Calculated properties

orthorhombic MgScPt (Pnma), (001)-oriented surface, 12.4 Å slab by r2SCAN+SOC → calculated electronic band gap 0.00 eV
cubic cobalt phosphoselenide (CoPSe) (P2₁3), (001)-oriented surface, 11.0 Å slab by r2SCAN → γ_surf 1.14 J/m^2
CuSn₂, slab model of the (001) surface, about 12 Å thick, with aluminum in place of the outermost tin by LDA (remark: doubtful) → density of states within about 0.2 eV of the Fermi energy 0.493 states/eV per atom
tetragonal CoPdP (P4/nmm) by HSE06 → density of states within about 0.4 eV of the Fermi energy 0.190 states/eV per atom
hexagonal NbMoSi (P-62m), (10-10)-oriented surface, 6.0 Å slab by HSE06 → density of states within about 0.2 eV of the Fermi energy 0.443 states/eV per atom
Ca5Pd4Ag (P4/mmm), (110) surface, 7.4 Å film by PBEsol → calculated electronic band gap 0.00 eV
triclinic CdAlCl₄ (P-1), ultrathin sheet, number of layers: 2 by HSE06+D3 (remark: doubtful) → hole effective mass mh* harmonically averaged over directions 4.535 m₀
orthorhombic TiV₂WN₂ (Imm2), (010)-oriented surface, 4.2 Å slab by r2SCAN+SOC → E_vac − EF 3.70 eV
hexagonal ZrAuCu (P-6m2) by HSE06 → density of states within about 0.2 eV of the Fermi energy 0.496 states/eV per atom, average Fermi velocity 5.158 10⁵ m/s
monoclinic ScGaAl₈N₁₀ (Cm) by PET-MAD-S 1.6 (machine-learned potential) → shear modulus (VRH average) 114.0 GPa, aggregate Young's modulus Y (VRH) 284.8 GPa, Γ-point frequency of the computational cell's topmost phonon branch 801.4 cm^-1, alloy formation enthalpy from the Imm2 parent compounds GaAl₄N₅ and ScAl₄N₅ 5.209 meV per atom, Poisson's ratio νH in the Hill approximation 0.249, polycrystalline longitudinal elastic wave velocity vl 9.756 km s⁻¹
tetragonal LaRhPdSbAs (P4/nmm), (100)-oriented surface, 13.4 Å slab by SevenNet-0 (machine-learned potential) → γ_surf 0.71 J/m^2
NiAl3 (Pnma) by PBEsol → a-axis lattice constant 6.550 Å, b lattice parameter 7.315 Å, lattice constant c 4.796 Å [observed: a = 6.61 Å (ε, oP16, on the paper's own axes)]